Computed values

According to PET-OMAD-S+D3(BJ) (machine-learned potential), hexagonal InGaS2 [P-6m2] ((0001) biaxial strain, ε = +1%) has an average volume per atom of 22.7 Å³/atom. At the PET-OMat-S (machine-learned potential) level, cubic FeSi [Pm-3m] shows a total energy with respect to the P213 structure of 21.43 meV/atom.